DFT results

With r²SCAN with HSE06's shift, we obtain for amorphous Si16Sb52Te32 (at.%) (remark: a learned potential made the glass; this method failed a lab check: Tauc gap, between like materials) a calculated Tauc optical gap of 0.440 eV.